LaYAl<sub>2</sub>O<sub>6</sub> (#123) by MACE-MPA-0 (machine-learned potential) → lowest optical phonon at the zone centre (negative if imaginary) -62.87 cm⁻¹
CdSn<sub>3</sub>S<sub>4</sub> (#166) by PET-MAD-S 1.6 (machine-learned potential) → lowest optical phonon at the zone centre (negative if imaginary) 22.11 cm⁻¹